Computed values

According to r²SCAN+rVV10, a top La atom (originally bonded to 8 Cl) carrying 1 THF on LaCl3(10-10) (1.96 nm² cell) has a Bader charge of the La atom of 2.17 e, a total Bader charge of the ligands of 0.06 e, an outward displacement of the La atom of 0.20 Å, a length of the La atom's shortest bond to the surface of 2.94 Å and a number of the La atom's remaining bonds to the surface of 8.